compound & system & functional & remark & result \\
\hline
Si vacancy near the interface of SiO2 on Si(001) under 1.5% biaxial tension & 2.1 Å deep on the Si side of interface 1, 4 Si bonds at the site & hybrid DFT (HSE06) & one site in one model; the defect moves or rebonds away from this site; includes a wider rearrangement of the stack; its rebonding leaves an atom further out short of a bond; this method missed its lab check & (0/-1) charge transition level above the Si VBM 0.63 eV; depth of the (0/-1) transition level below the Si conduction band edge 0.25 eV \\
near-interface H interstitial in Si$_{3}$N$_{4}$/Si(111) & host a-Si$_{3}$N$_{4}$, depth from interface 2: 1.3 Å, bonded neighbors: 1 N at q = +1, 1 N at q = -1 & HISS & one site in one model; its rebonding leaves an atom further out short of a bond; the H stays a proton, with its electrons on the stack's own atoms; not converged with the cell's size; the same calculation in HSE06 missed its lab check & (0/-1) charge transition level above the Si VBM 1.24 eV \\
near-interface H interstitial in HfO$_{2}$/Si(001) & 0.7 Å into the amorphous HfO2 from interface 1, the upper (001) face of Si against HfO2, bonded to 1 O at charge +1, bonded to 1 Hf + 1 Si at charge -1 & hybrid DFT (HSE06) & one site in one model; a metastable level; its rebonding leaves an atom further out short of a bond; this method missed its lab check & (0/-1) charge transition level above the Si VBM 0.05 eV; depth of the (0/-1) transition level below the Si conduction band edge 1.08 eV; 0/-1 trap level above the valence band edge of amorphous HfO$_{2}$ 2.24 eV; energy from the 0/-1 transition level up to the amorphous HfO$_{2}$ CBM 3.31 eV \\
V_O carrying 2 extra H atoms near the Si$_{4}$O$_{5}$N$_{2}$/Si(001) heterointerface & 0.6 Å from interface 1 on the amorphous Si$_{4}$O$_{5}$N$_{2}$ side & DFT (r2SCAN) & one site in one model; one charge is only metastable; the same calculation in HSE06 missed its lab check & (+2/+1) charge transition level above the Si VBM -0.56 eV; (+2/0) charge transition level above the Si VBM -1.41 eV; (+1/0) charge transition level above the Si VBM -2.25 eV \\
interstitial O near the interfaces of HfO$_{2}$ over SiO$_{2}$ on Si(110) & within the amorphous SiO$_{2}$ layer, 1.1 Å from its boundary with the upper (110) face of Si (interface 1), q = 0: bound to 2 Si, q = -2: bound to 2 Si & TASK & one site in one model; a metastable level in HSE06; its rebonding leaves an atom further out short of a bond; the same calculation in HSE06 missed its lab check & (-1/-2) charge transition level above the Si VBM 0.34 eV \\
missing O atom near the interface of an Al$_{2}$O$_{3}$ film on Si(001) & depth 5.3 Å in a-Al$_{2}$O$_{3}$ from interface 2, the lower face of Si(001), with 3 Al nearest neighbours & HISS & one site in one model; includes a wider rearrangement of the stack; not converged with the cell's size; a lower structure may be missing; the same calculation in HSE06 missed its lab check & (+2/0) charge transition level above the Si VBM 1.11 eV \\
an N vacancy near the interface of Si2N2O on Si(001) & 0.2 Å into the Si from interface 1, at a site bonded to 3 Si & HISS & one site in one model; the defect moves or rebonds away from this site; the same calculation in HSE06 missed its lab check & (+1/0) charge transition level above the Si VBM 0.81 eV \\
O vacancy near the interface of ZrO$_{2}$/SiO$_{2}$ on the Si(001) substrate & a-ZrO$_{2}$ region, 3.7 Å from interface 3 (second interface of SiO$_{2}$ with ZrO$_{2}$), 3-fold coordinated to Zr & hybrid DFT (HSE06) & one site in one model; a metastable level; a lower structure may be missing; this method missed its lab check & (+2/+1) charge transition level above the Si VBM 0.61 eV; depth of the (+2/+1) transition level below the Si conduction band edge 0.51 eV; +2/+1 trap level above the valence band edge of amorphous ZrO$_{2}$ 3.85 eV; energy from the +2/+1 transition level up to the amorphous ZrO$_{2}$ CBM 1.21 eV; +2/+1 trap level above the valence band edge of amorphous SiO$_{2}$ 4.46 eV; energy from the +2/+1 transition level up to the amorphous SiO$_{2}$ CBM 3.01 eV \\